According to DFT (PBEsol), a sodium substitutional on gallium in cubic gallium antimonide (charge state -2, Na relaxed off-center, resembling an interstitial–vacancy pair) (remark: from a small supercell, whose images affect the defect strongly; the host's gap nearly or wholly closes in this functional) has a Na self-force constant along the softest principal axis of 2.8 eV/Å², a Na self-force constant in the principal direction of intermediate stiffness of 4.2 eV/Å² and a maximum principal value of the onsite force-constant tensor Φ<sub>ii</sub> of the sodium atom of 4.2 eV/Å².